First-principles data

Crystal; Method; Remark; Reaction energy (electronic) [eV]; Reaction Gibbs energy at 200 °C with all gaseous species at partial pressures of 1 bar [eV]; Reaction Gibbs energy at 300 °C with all gaseous species at partial pressures of 1 bar [eV]; Reaction Gibbs energy at 400 °C with all gaseous species at partial pressures of 1 bar [eV]
reaction MoHCp(CO)3(g) + 5 H2O2(g) → Mo(s) + 5 CO2(g) + 3 CO(g) + 8 H2(g); rev-vdW-DF2; this method missed its lab check, putting depositions too far uphill; -10.41; -17.85; -19.08; -20.31
reaction RuCp2(g) + 10 HCOOH(g) → Ru(s) + 20 CO(g) + 15 H2(g); r2SCAN+rVV10//rev-vdW-DF2; this method missed its lab check, putting depositions too far uphill; 25.51; 5.47; 2.12; -1.25
reaction of Rh(CH2CHCH2)3(g) with 9 HCOOH(g) to give Rh(s), 18 CO(g) and 33/2 H2(g); RPBE//rev-vdW-DF2; this method missed its lab check, putting depositions too far uphill; 18.21; -1.94; -5.28; -8.64
reaction Ir(C2H4)2Cp(g) + 18 HCOOH(g) → Ir(s) + 27 CO(g) + 31/2 H2(g) + 9 H2O(g); rev-vdW-DF2; this method missed its lab check, putting depositions too far uphill; 28.09; 1.60; -2.96; -7.53
reaction TiI4(g) + 3/2 [AlI3]2(g) + 13/2 H2(g) → Al3Ti(s) + 13 HI(g); optB88-vdW//rev-vdW-DF2; this method missed its lab check, putting depositions too far uphill; 13.55; 10.31; 9.73; 9.15